Simulation summary

When Si: the Si(001) surface with 1 O, 1 Si and 1 H added, structure 53465f is calculated with r²SCAN, the energy relative to the initial configuration is -0.62 eV.